Formula	Symmetry	Case	Functional	Remark	Result
indium gallium zinc oxide	R3m	Au-for-In substitution, ordered model, neutral, averaged over directions	HSE06 (partly with r2SCAN force constants) + T-matrix and Boltzmann transport	the same calculation in r2SCAN missed its lab check; the real, disordered material conducts heat much less well	critical defect concentration for a 10% drop in κL at 300 K 6.2e+19 cm⁻³
α-beryllium oxide	-	Ga-for-Be substitution, charge -1, no free-carrier scattering, averaged over directions	PBEsol (partly with r2SCAN force constants) + T-matrix and Boltzmann transport	the same calculation in r2SCAN missed its lab check on dopants that give free carriers; the defect's scattering is probably a little low	critical defect concentration for a 10% drop in κL at 300 K 3.5e+18 cm⁻³; critical defect concentration for a 50% drop in κL at 300 K 4e+19 cm⁻³
cassiterite (tin dioxide)	-	Cu-for-Sn substitution, charge -1, 2 unpaired electrons, no free-carrier scattering, averaged over directions	PBEsol (partly with r2SCAN force constants) + T-matrix and Boltzmann transport	the same calculation in r2SCAN missed its lab check on dopants that give free carriers; the defect's scattering is probably a little low; leaves out scattering by the defect's spin or reorientation	critical defect concentration for a 10% drop in κL at 300 K 5.8e+19 cm⁻³; critical defect concentration for a 50% drop in κL at 300 K 9.2e+20 cm⁻³
corundum-type gallium oxide	-	S-for-O substitution, neutral, averaged over directions	r2SCAN + T-matrix and Boltzmann transport	this method missed its lab check	critical defect concentration for a 10% drop in κL at 300 K 9.5e+19 cm⁻³
beta-Si3N4	P63/m	Cd on Si's site, charge -2, no free-carrier scattering, averaged over directions	PBEsol (partly with r2SCAN force constants) + T-matrix and Boltzmann transport	the same calculation in r2SCAN missed its lab check on dopants that give free carriers; the defect's scattering is probably a little low; this method makes the pure crystal's conductivity far too high; a defect's relative effect may be much too large	critical defect concentration for a 10% drop in κL at 300 K 1.8e+18 cm⁻³; critical defect concentration for a 50% drop in κL at 300 K 2.7e+19 cm⁻³
diamond cubic silicon	-	N interstitial, charge -1, no free-carrier scattering	r2SCAN + T-matrix and Boltzmann transport	this method missed its lab check on dopants that give free carriers; rough, as an atom is too loosely held to be harmonic; its structure depends on the supercell's size	critical defect concentration for a 10% drop in κL at 300 K 9.5e+18 cm⁻³; critical defect concentration for a 50% drop in κL at 300 K 1.9e+20 cm⁻³